First-principles data

reaction MoOF4 + (CH3)3CNH2 → MoO((CH3)3CNH)F3 + HF in the gas phase by PBE0-D3(BJ)//ωB97X-D3(BJ) (remark: the same calculation in ωB97M-V missed its lab check on activation energies) → enthalpy of activation at 298 K (singlet pathway, from separated reactants) 17.1 kJ/mol
gas-phase oxidative addition of CH3OH to the iridium complex Ir(hfac)(CO), yielding IrH(CH3O)(hfac)(CO), hfac: hexafluoroacetylacetonate by r2SCAN-D4//ωB97X-D3(BJ) (remark: the same calculation in ωB97M-V missed its lab check on activation energies) → enthalpy of activation at 298 K (singlet pathway, from separated reactants) -80.0 kJ/mol
gas-phase protolysis NiCp2 + PH3 → Ni(PH2)Cp + CpH by PBE0-D3(BJ)//ωB97X-D3(BJ) (remark: the same calculation in ωB97M-V missed its lab check on activation energies; the saddle lies below the separated products) → ΔH‡(298 K) relative to separated reactants on the triplet surface 104.2 kJ/mol
gas-phase abstraction Al(CH3CH(CH3)O)(CH3)2 + O → Al(CH3CH(CH3)O)(CH2)(CH3) + OH by PW6B95-D3(BJ)//ωB97X-D3(BJ) (remark: the same calculation in ωB97M-V missed its lab check on activation energies; the saddle lies below the separated products) → ΔH‡(298 K) relative to separated reactants on the triplet surface -113.0 kJ/mol
gas-phase protolysis MoH2(EtCp)2 + CH3OH → MoH(CH3O)(EtCp)2 + H2 by PW6B95-D3(BJ)//ωB97X-D3(BJ) (remark: the same calculation in ωB97M-V missed its lab check on activation energies) → enthalpy of activation at 298 K (singlet pathway, from separated reactants) 211.6 kJ/mol
gas-phase protolysis Rh(Me-amd)(CO)2 + N2H4 → Rh(NH2NH)(CO)2 + HMe-amd, HMe-amd: N,N'-dimethylacetamidine, Me-amd: N,N'-dimethylacetamidinate by PBE0-D3(BJ)//ωB97X-D3(BJ) (remark: the same calculation in ωB97M-V missed its lab check on activation energies; the saddle lies below the separated products) → enthalpy of activation at 298 K (singlet pathway, from separated reactants) -30.8 kJ/mol
the gas-phase protolysis NbH3Cp2 + N2H4 → NbH3(NH2NH)Cp + CpH by PW6B95-D3(BJ)//ωB97X-D3(BJ) (remark: the same calculation in ωB97M-V missed its lab check on activation energies) → enthalpy of activation at 298 K (singlet pathway, from separated reactants) 132.3 kJ/mol
exchange reaction VOCl3(g) + SiH2Cl2(g) → VH(O)Cl2(g) + SiHCl3(g) by PW6B95-D3(BJ)//ωB97X-D3(BJ) (remark: not checked against measurements) → enthalpy of activation at 298 K (singlet pathway, from separated reactants) 87.1 kJ/mol
exchange reaction GeH2Cl2(g) + SiH4(g) → GeH3Cl(g) + SiH3Cl(g) by ωB97M-V//ωB97X-D3(BJ) (remark: not checked against measurements) → enthalpy of activation at 298 K (singlet pathway, from separated reactants) 159.8 kJ/mol
exchange reaction Ti(CH3)Cl3(g) + SiH(CH3)3(g) → TiHCl3(g) + Si(CH3)4(g) by r2SCAN-D4//ωB97X-D3(BJ) (remark: not checked against measurements) → enthalpy of activation at 298 K (singlet pathway, from separated reactants) 109.6 kJ/mol
exchange reaction Sn(CH3)4(g) + GeH4(g) → SnH(CH3)3(g) + GeH3CH3(g) by PW6B95-D3(BJ)//ωB97X-D3(BJ) (remark: not checked against measurements) → enthalpy of activation at 298 K (singlet pathway, from separated reactants) 269.8 kJ/mol
the gas-phase abstraction GeH4 + CF3 → GeH3 + CHF3 by ωB97M-V//ωB97X-D3(BJ) (remark: this method missed its lab check on activation energies) → enthalpy barrier at 298 K with respect to the free reactants on the doublet potential energy surface 8.8 kJ/mol
gas-phase reaction SiH2I2 + CH3CH(CH3)OH → SiHI2OCH(CH3)2 + H2 by PW6B95-D3(BJ)//ωB97X-D3(BJ) (remark: the same calculation in ωB97M-V missed its lab check on activation energies) → enthalpy of activation at 298 K (singlet pathway, from separated reactants) 102.6 kJ/mol
gas-phase oxygen transfer WCp2 + N2O → WOCp2 + N2 by r2SCAN-D4//ωB97X-D3(BJ) (remark: the same calculation in ωB97M-V missed its lab check on activation energies; spin-contaminated; strong spin-orbit coupling is left out; a far lower saddle may exist) → enthalpy of activation at 298 K (singlet pathway, from separated reactants) 44.9 kJ/mol
the gas-phase abstraction Sc(Me-amd)3 + OH → Sc(CH3NC(CH2)NCH3)(Me-amd)2 + H2O, Me-amd: N,N'-dimethylacetamidinate by PW6B95-D3(BJ)//ωB97X-D3(BJ) (remark: the same calculation in ωB97M-V missed its lab check on activation energies) → enthalpy barrier at 298 K with respect to the free reactants on the doublet potential energy surface -24.7 kJ/mol
gas-phase silylation Cu(iPr-amd) + SiHCl3 → Cu(SiCl3) + HiPr-amd, HiPr-amd: N,N'-diisopropylacetamidine, iPr-amd: N,N'-diisopropylacetamidinate by ωB97M-V//ωB97X-D3(BJ) (remark: not checked against measurements; the saddle lies below the separated products) → enthalpy of activation at 298 K (singlet pathway, from separated reactants) -31.4 kJ/mol
gas-phase abstraction Cu(Me-amd) + NH2 → Cu(CH3NC(CH3)NCH2) + NH3, Me-amd: N,N'-dimethylacetamidinate by PBE0-D3(BJ)//ωB97X-D3(BJ) (remark: the same calculation in ωB97M-V missed its lab check on activation energies; the saddle lies below the separated products) → enthalpy barrier at 298 K with respect to the free reactants on the doublet potential energy surface -142.3 kJ/mol
gas-phase protolysis MoCp2Cl2 + HCOOH → Mo(HCOO)Cp2Cl + HCl by PW6B95-D3(BJ)//ωB97X-D3(BJ) (remark: the same calculation in ωB97M-V missed its lab check on activation energies; spin-contaminated) → enthalpy of activation at 298 K (singlet pathway, from separated reactants) 79.9 kJ/mol
the gas-phase addition WOCl4 + HBr → W(OH)BrCl4 by r2SCAN-D4//ωB97X-D3(BJ) (remark: not checked against measurements) → enthalpy of activation at 298 K (singlet pathway, from separated reactants) 67.0 kJ/mol
gas-phase reaction W(CH3)6 + HI → W(CH3)5I + CH4 by ωB97M-V//ωB97X-D3(BJ) (remark: this method missed its lab check on activation energies) → enthalpy of activation at 298 K (singlet pathway, from separated reactants) 35.4 kJ/mol
gas-phase reaction Sn(CH3)(NH2)3 + NH3 → Sn(NH2)4 + CH4 by r2SCAN-D4//ωB97X-D3(BJ) (remark: the same calculation in ωB97M-V missed its lab check on activation energies) → enthalpy of activation at 298 K (singlet pathway, from separated reactants) 129.8 kJ/mol
exchange reaction SnHCl3(g) + SiH4(g) → SnH2Cl2(g) + SiH3Cl(g) by CCSD(T)//ωB97X-D3(BJ) (remark: not checked against measurements; its basis overbinds saddles with such heavy atoms, so the barrier is probably too low) → enthalpy of activation at 298 K (singlet pathway, from separated reactants) 144.8 kJ/mol
gas-phase reaction SiCl3OH + H2O → SiCl2(OH)2 + HCl by PW6B95-D3(BJ)//ωB97X-D3(BJ) (remark: the same calculation in ωB97M-V missed its lab check on activation energies; part of the path wasn't followed, so the barrier may be higher) → enthalpy of activation at 298 K (singlet pathway, from separated reactants) 64.4 kJ/mol
the gas-phase protolysis SnHCl3 + H2 → SnH2Cl2 + HCl by PW6B95-D3(BJ)//ωB97X-D3(BJ) (remark: the same calculation in ωB97M-V missed its lab check on activation energies) → enthalpy of activation at 298 K (singlet pathway, from separated reactants) 182.2 kJ/mol